{"formula": "excess Co atom in non-crystalline Nb2O5", "case": "total charge +3, EF halfway between the band edges, sample mean over cells with the metal at each cell's lowest-energy site", "xc": "DD-PBE0 on r2SCAN geometries", "remark": "not checked against measurements; a learned potential made the glass; the glass settled further in some cells", "solution energy (atomic Co reference) [eV]": -5.76}
{"formula": "excess Ru atom in non-crystalline La2Hf2O7", "case": "total charge +4, EF halfway between the band edges, sample mean over cells with the metal at each cell's lowest-energy site", "xc": "r2SCAN", "remark": "not checked against measurements; a learned potential made the glass", "solution energy referenced to bulk Ru [eV]": 3.98, "solution energy (atomic Ru reference) [eV]": -2.29}
{"formula": "ZrC", "sg": "Fm-3m", "case": "interstitial B, most stable site, B next to 3 C and 1 Zr, B taken from B2H6 with release of H2", "xc": "r2SCAN+rVV10 on rescaled r2SCAN geometries", "remark": "not checked against measurements", "dissolution energy neglecting zero-point vibrations [eV]": 2.60, "energy of solution corrected for zero-point vibrations using r2SCAN frequencies [eV]": 2.28}
{"formula": "ditungsten carbide", "sg": "P-31m", "case": "Cl bound to the W vacancy, Cl at W vacancy, 3 W and 5 C neighbours, host C displaced off lattice sites, vacancy formation included, Cl from HCl releasing H2, elemental W reference", "xc": "RPBE on rescaled r2SCAN geometries", "remark": "not checked against measurements", "dissolution energy neglecting zero-point vibrations [eV]": 4.31, "energy of solution corrected for zero-point vibrations using r2SCAN frequencies [eV]": 4.33}
{"formula": "iridium monosilicide", "sg": "Pnma", "case": "Cl bound to the Ir vacancy, 4 Si and 1 Ir around Cl, counting Ir vacancy formation relative to pure Ir, Cl supplied by HCl with loss of H2", "xc": "r2SCAN", "remark": "not checked against measurements", "dissolution energy neglecting zero-point vibrations [eV]": 4.25, "zero-point-corrected energy of solution ΔE_sol [eV]": 4.25}
{"formula": "excess Mn atom in non-crystalline Al2O3", "case": "total charge +2, EF halfway between the band edges, sample mean over cells with the metal at each cell's lowest-energy site", "xc": "r2SCAN", "remark": "not checked against measurements; a learned potential made the glass; the glass settled further in some cells", "solution energy referenced to bulk Mn [eV]": -0.16, "solution energy (atomic Mn reference) [eV]": -3.38}
{"formula": "amorphous Y2Si2O7", "case": "one triplet O2 molecule, at one cell's lowest site, centred 2.59 Å from the nearest atom of the undisturbed glass, closest contact O to O 2.69 Å", "xc": "r2SCAN on r2SCAN+rVV10 geometries", "remark": "not checked against measurements; a learned potential made the glass; the search can miss sites where the gas takes an electron or reacts", "solution energy E_sol (gas-phase reference, negative = bound) [eV]": 0.32}
{"formula": "Zr2Al2O7 in the amorphous state", "case": "one Ne atom, lowest-energy site in one cell, centered 2.55 Å from the nearest atom of the pristine glass, shortest contact Ne–O 2.59 Å", "xc": "PBE0-D3(BJ) on r2SCAN+rVV10 geometries", "remark": "not checked against measurements; a learned potential made the glass", "solution energy E_sol (gas-phase reference, negative = bound) [eV]": 0.28}